Calculated properties

amorphous Al2O3 with 7.2 OH per nm², Cl atom (in C3H7Cl2Si; bonded to Si; one of 2 alike) of reacted Si(nPr)Cl3 (split into C3H7Cl2Si (on O) and Cl (with no bond to the surface)), coverage 0.90 per nm²
functional: PBEsol ΔSCF on r2SCAN+rVV10 geometries
remark: its lab check passed, but had no case like this; one small patch, and a learned potential made the glass; the surface is metastable, as it has a lower form; other products may be lower
core-level Cl 2p3/2 binding energy (from the vacuum level of the adsorbate-free surface, calibrated to one measured line): 205.21 eV

clean (110)-oriented RuAl surface, Cl atom (bonded to W, and to Ru of the surface; one of 2 alike) of intact adsorbed WCl6, coverage = 1.00/nm2
functional: PBEsol ΔSCF on r2SCAN+rVV10 geometries
remark: its lab check passed, but had no case like this; at best metastable, as a reacted form is lower
core-level Cl 2p3/2 binding energy (from the Fermi level, calibrated to one measured line): 198.89 eV

bare, unpassivated (1̄11) surface of the monoclinic polymorph of HfO₂, Cl atom (in Cl3Hf; bonded to Hf, and to Hf of the surface; one of 2 alike) of the adsorbed product of the step HfCl4 → HfCl3* + Cl*, coverage = 0.76/nm2
functional: HSE06 ΔSCF on r2SCAN+rVV10 geometries
remark: its lab check passed, but had no case like this; the product may have lower forms
core-level Cl 2p3/2 binding energy (from the vacuum level of the adsorbate-free surface, calibrated to one measured line): 203.98 eV

bare TiN(100), Cl atom (in Cl3Hf; bonded to Hf, and to Ti of the surface; one of 3 alike) of the adsorbed product of the step HfCl4 → HfCl3* + Cl*, coverage 0.86 per nm²
functional: r2SCAN ΔSCF on r2SCAN+rVV10 geometries
remark: its lab check passed, but had no case like this; the program warned about the relaxation's electronic state; the product may have lower forms
core-level Cl 2p3/2 binding energy (from the Fermi level, calibrated to one measured line): 199.88 eV

bare Cu(111), Cl atom (bonded to P; one of 3 alike) of intact adsorbed PCl3, coverage 1.14 per nm²
functional: r2SCAN ΔSCF on r2SCAN+rVV10 geometries
remark: its lab check passed, but had no case like this; at best metastable, as a reacted form is lower
core-level Cl 2p3/2 binding energy (from the Fermi level, calibrated to one measured line): 199.31 eV

α-cristobalite SiO₂(101) surface with 4.9 single silanol groups per nm², Cl atom (bonded to Zn; accepting an H bond from O; one of 2 alike) of intact adsorbed ZnCl2, coverage = 0.61/nm2
functional: r2SCAN ΔSCF on r2SCAN+rVV10 geometries
remark: its lab check passed, but had no case like this
core-level Cl 2p3/2 binding energy (from the vacuum level of the adsorbate-free surface, calibrated to one measured line): 204.33 eV

clean β-Si₃N₄(0001) slab, Cl atom (in Cl3Hf; bonded to Hf, and to Si of the surface; one of 3 alike) of the adsorbed product of the step HfCl4 → HfCl3* + Cl*, coverage = 0.67/nm2
functional: HSE06 ΔSCF on r2SCAN+rVV10 geometries
remark: its lab check passed, but had no case like this; the surface is metastable, as it has a lower form; the product may have lower forms
core-level Cl 2p3/2 binding energy (from the vacuum level of the adsorbate-free surface, calibrated to one measured line): 206.02 eV

bare, unpassivated (101) surface of the anatase polymorph of TiO₂, Cl atom (bonded to Ti of the surface) of reacted MoOCl4 (split into Cl3MoO (on O and Ti) and Cl (on Ti)), coverage = 0.86/nm2
functional: HSE06 ΔSCF on r2SCAN+rVV10 geometries
remark: its lab check passed, but had no case like this; other products may be lower
core-level Cl 2p3/2 binding energy (from the vacuum level of the adsorbate-free surface, calibrated to one measured line): 203.23 eV

clean Co(0001), Cl atom (in Cl4Mo; bonded to Mo, and to 3 Co of the surface) of reacted MoCl5 (split into Cl4Mo (on Co) and Cl (on Co)), coverage = 1.19/nm2
functional: PBEsol ΔSCF on r2SCAN+rVV10 geometries
remark: its lab check passed, but had no case like this; other products may be lower
core-level Cl 2p3/2 binding energy (from the Fermi level, calibrated to one measured line): 199.03 eV

Ru(0001) with a quarter monolayer of atomic oxygen adsorbed at hcp hollows in a (2×2) arrangement, Cl atom (in Cl3MoO; bonded to Mo, and to Ru of the surface; one of 2 alike) of reacted MoOCl4 (split into Cl3MoO (on O and Ru) and Cl (on Ru)), coverage = 0.99/nm2
functional: PBEsol ΔSCF on r2SCAN+rVV10 geometries
remark: its lab check passed, but had no case like this; other products may be lower
core-level Cl 2p3/2 binding energy (from the Fermi level, calibrated to one measured line): 198.41 eV

bare monoclinic ZrO2(-111), Cl atom (in AlCl2; bonded to Al) of reacted AlCl3 (split into AlCl2 (on O and Zr) and Cl (on Zr)), coverage 0.75 per nm²
functional: HSE06 ΔSCF on r2SCAN+rVV10 geometries
remark: its lab check passed, but had no case like this; other products may be lower
core-level Cl 2p3/2 binding energy (from the vacuum level of the adsorbate-free surface, calibrated to one measured line): 203.81 eV

clean (110)-oriented NiAl surface, Cl atom (bonded to Ta, and to Al of the surface; one of 4 alike) of intact adsorbed TaCl5, coverage = 1.08/nm2
functional: RPBE ΔSCF on r2SCAN+rVV10 geometries
remark: its lab check passed, but had no case like this
core-level Cl 2p3/2 binding energy (from the Fermi level, calibrated to one measured line): 198.93 eV

0.25 ML O(fcc)/Ir(111)-(2×2), Cl atom (bonded to Ir of the surface) of adsorbed atomic Cl, coverage = 0.98/nm2
functional: PBEsol ΔSCF on r2SCAN+rVV10 geometries
core-level Cl 2p3/2 binding energy (from the Fermi level, calibrated to one measured line): 197.01 eV

bare (110)-oriented surface of rutile-structured SnO₂, Cl atom (bonded to Sn of the surface) of the adsorbed product of the step MoO2Cl2 → MoO2Cl* + Cl*, coverage = 0.78/nm2
functional: HSE06 ΔSCF on r2SCAN+rVV10 geometries
remark: its lab check passed, but had no case like this; the product may have lower forms
core-level Cl 2p3/2 binding energy (from the vacuum level of the adsorbate-free surface, calibrated to one measured line): 204.26 eV

clean Rh(111), Cl atom (bonded to 3 Rh of the surface) of the adsorbed product of the step TiCl4 → TiCl3* + Cl*, coverage = 1.01/nm2
functional: PBEsol ΔSCF on r2SCAN+rVV10 geometries
remark: its lab check passed, but had no case like this; the product may have lower forms
core-level Cl 2p3/2 binding energy (from the Fermi level, calibrated to one measured line): 198.67 eV

bare Mo(110), Cl atom (bonded to Mo) of intact adsorbed MoCl5, coverage 0.89 per nm²
functional: PBEsol ΔSCF on r2SCAN+rVV10 geometries
remark: its lab check passed, but had no case like this; may be in another magnetic state; at best metastable, as a reacted form is lower; a charge-transfer final state, so the main line may lie higher
core-level Cl 2p3/2 binding energy (from the Fermi level, calibrated to one measured line): 197.14 eV